Computed values

According to r2SCAN, La6IrGa2 (Amm2) has a field gradient Vzz (Ir) of 13.1 ×10²¹ V/m², a field gradient's asymmetry (Ir) of 0.54, a quadrupole coupling size (Ir) of 258 MHz and a highest NQR line (Ir) of 135 MHz. According to r2SCAN with HSE06 band edges, O(N) in VBa₂N₃ (Cmce, orthorhombic) (8f position, fractional coordinates 0, 0.1, 0.37, synthesis conditions most favouring the defect) (remark: further charges may be stable) has a formation energy with Fermi level in mid gap of -0.65 eV. At the r2SCAN with HSE06's shift level, a-Te₆₈Sb₂₅Ge₇ (remark: a learned potential made the glass; this method failed a lab check: Tauc gap, between like materials) shows a computed Tauc gap of 0.655 eV. According to r2SCAN, FeMn₃Mo₂ (P6₃/mmc, hexagonal) has a Curie Weiss temperature of -1650 K. At the HSE06 level, PtCu₂Li₃O₆ (C2/m, monoclinic) shows a computed band gap of 0.82 eV. At the r2SCAN + SOC level, Rb2CrH5 (P4/mmm) shows an orbital moments (spins along c, Cr) of -0.014 μB and an orbital moments (spins along a, Cr) of -0.019 μB. According to r2SCAN, the 193Ir Mössbauer spectrum of Ca2IrAgC (P4/mmm) has a quadrupole splitting (Ir) of -13.79 mm/s, a field gradient Vzz (Ir) of -89.4 ×10²¹ V/m² and a field gradient's asymmetry (Ir) of 0.00. At the r2SCAN with HSE06 band edges level, Nb(Ti) in TiGe₂O₆ (C2/c, monoclinic) (remark: further charges may be stable) shows a transition level above valence band (+1/0) of 4.47 eV and a transition level below conduction band (+1/0) of 0.66 eV. At the r2SCAN level, amorphous Ti42N36Zr22 (remark: a learned potential made the glass) shows a Young's modulus of 164.591 GPa. According to r2SCAN, ZnPtCaGe₂ (I4̄m2, tetragonal) has a field gradient's asymmetry (Ge) of 0.24. At the r2SCAN with HSE06 band edges level, Ni(Ba) in rhombohedral TiBaO₃ (R3m, rhombohedral) (under the most favorable growth conditions for the defect) shows a formation energy with Fermi level at valence band top (charge +2) of -0.82 eV. At the r2SCAN level, Al₂PtCoFe₂Ti₂ (P4̄m2, tetragonal) shows a field gradient Vzz (Pt) of 3.92 ×10²¹ V/m² and a field gradient's asymmetry (Pt) of 0.71. According to r2SCAN, CdCu₂GeTeS₃ (Cm, monoclinic) has a rms displacement along one axis at 0 K (Cu) of 0.054 Å, a rms displacement along one axis at 0 K (Cd) of 0.046 Å, a rms displacement along one axis at 0 K (Ge) of 0.041 Å, a rms displacement along one axis at 0 K (Te) of 0.039 Å and a rms displacement along one axis at 0 K (S) of 0.051 Å. At the r2SCAN+rVV10 level, InGaP₂(100) [P4̄m2] [zincblende (110)] with a Pd₄Se(100) [P4̄2₁c] overlayer shows an interface dipole of 0.48 eV. According to r2SCAN, Co₃YH₂ (R3̄m, rhombohedral) has a bulk over shear modulus of 3.44. At the r2SCAN + SOC level, Zn₄CoMn (C2/m, monoclinic) shows a magnetic anisotropy constant of 0.25 MJ/m³ and a magnetic anisotropy energy of 0.063 meV per magnetic atom.